{"compound": "AuCo4In3", "space_group": "P-6m2", "system": "at 7.5 GPa", "method": "r2SCAN", "D(E) averaged from about 0.2 eV below to about 0.2 eV above EF [states/eV per atom]": 0.859, "spin polarization near EF [%]": -66.41, "largest local magnetic moment (spin contribution) [μ_B]": 2.096}
{"compound": "GaAsP₂", "system": "2D form, +0.75% uniaxial strain along the shortest lattice vector", "method": "HSE06@PBE", "remark": "doubtful", "ionization energy [eV]": 6.08}
{"compound": "CdZn₄MgS₆", "space_group": "C2", "method": "MACE-MPA-0 (machine-learned potential)", "lowest optical-branch frequency at the BZ center (negative for an imaginary mode) [cm-1]": 68.95}
{"compound": "AlAsO₄", "space_group": "I4̄", "system": "[001] axis strained uniaxially by -3%", "method": "GW (G0W0 from PBE)", "computed VBM–CBM gap [eV]": 7.67}
{"compound": "CdSnZn2O4", "space_group": "Imm2", "system": "at 7.5 GPa", "method": "PBE+D3(BJ)", "longest O bond length in the first coordination shell [Å]": 2.265, "volume change [%]": -15.94}
{"compound": "SnCdAu₃", "space_group": "P3m1", "system": "sheared by +2.4% between the [112̄0] and [0001] axes", "method": "PBEsol", "D(E) averaged from about 0.2 eV below to about 0.2 eV above EF [states/eV per atom]": 0.287, "energy relative to the unstrained structure [meV/atom]": 0.996, "shear component of the stress tensor [GPa]": 0.608}
{"compound": "ordered InP₀.₇₅As₀.₂₅", "space_group": "Cm", "method": "SevenNet-0 (machine-learned potential)", "lowest optical-branch frequency at the BZ center (negative for an imaginary mode) [cm-1]": 58.25}
{"compound": "BaCs₄Br₆", "space_group": "R3̄c", "system": "[112̄0] axis strained uniaxially by +3.6%", "method": "PET-MAD-S 1.6 (machine-learned potential)", "atomic volume [Å^3/atom]": 46.5}
{"compound": "ordered Ge₀.₇₅Si₀.₂₅", "space_group": "P3m1", "system": "sheared by +1.8% between the [11̄00] and [0001] axes", "method": "PBE0", "computed minimum vertical band gap [eV]": 1.354}
{"compound": "CrTi2VC4", "space_group": "C2/m", "system": "-1.6% biaxial strain in the (100) plane", "method": "r2SCAN", "computed VBM–CBM gap [eV]": 0.00}
{"compound": "MoN", "space_group": "P6₃/mmc", "system": "+2% equibiaxial strain in (0001), other strain components zero", "method": "LDA", "lowest optical-branch frequency at the BZ center (negative for an imaginary mode) [cm-1]": 110.3}
{"compound": "Sb₂SSeI₂", "space_group": "Pmn2₁", "system": "-1% biaxial strain parallel to (001)", "method": "PET-MAD-S 1.6+D3(BJ) (machine-learned potential)", "energy relative to the unstrained structure [meV/atom]": 0.777, "mean in-plane normal stress in the tension-positive convention [GPa]": -0.408}